Crystal	Case	Functional	net unpaired spin on all hafnium atoms combined [electrons]	net unpaired spin on all lutetium atoms combined [electrons]	net unpaired spin on all oxygen atoms combined [electrons]	net unpaired spin on all tungsten atoms combined [electrons]
monoclinic HfO₂	Lu substitutional on Hf complexed with a W substitutional on Hf, charge 0, spin 1/2, about C1 symmetry	DD-PBE0 on HSE06 geometries	0.03	0.00	0.21	0.75